tetragonal K2MgGeO4 (space group I-4) by SevenNet-l3i5 (machine-learned potential) → E_f -2.03 eV atom⁻¹
tetragonal gold gallium selenide AuGaSe2 (space group I-42d) by r2SCAN+D3(BJ)-ATM → E_f -0.37 eV atom⁻¹
hexagonal YHBrI (space group P6_3mc) by vdW-DF3-opt1 → E_f -1.68 eV atom⁻¹
tetragonal lead mercury telluride Pb3HgTe4 (space group P4/mmm) by DFT-LDA (remark: doubtful: it includes the strain energy of another functional's geometry) → E_f -0.23 eV atom⁻¹
cubic CoNi intermetallic (space group Pm-3m) by TM → E_f 0.15 eV atom⁻¹
InGaS2 (space group P21/m) by r²SCAN → E_f -0.63 eV atom⁻¹
rhombohedral Fe2Ni2Ga intermetallic (space group R-3m) by r²SCAN → E_f -0.16 eV atom⁻¹
orthorhombic Cu2SnGeO6 (space group Pmm2) by MS0 (remark: not the ground state; doubtful: it includes the strain energy of another functional's geometry) → E_f -1.25 eV atom⁻¹
monoclinic barium yttrium oxide Ba2Y2O5 (space group C2/m) by GGA-PBEsol → E_f -3.16 eV atom⁻¹
cubic sodium lutetium ruthenium hydride NaLuRuH6 (space group F-43m) by vdW-DF2 → E_f -0.56 eV atom⁻¹
rhombohedral Sc2SbS (space group R3m) by mBEEF → E_f -1.32 eV atom⁻¹
cubic IrPdHf2 intermetallic (space group Fm-3m) by GGA-PBEsol → E_f -0.78 eV atom⁻¹
orthorhombic zinc gallate (ZnGa2O4) (space group Cmcm) by PBEsol+D3 (remark: doubtful: it includes the strain energy of another functional's geometry) → E_f -1.86 eV atom⁻¹
Ti4AlGeN2 (space group P-6m2) by DFT-LDA → E_f -1.44 eV atom⁻¹
BaAg2Ge3 (space group P6/mmm) by HSE → E_f -0.16 eV atom⁻¹
tetragonal lithium strontium orthosilicate (Li2SrSiO4) (space group I-42m) by r²SCAN → E_f -2.89 eV atom⁻¹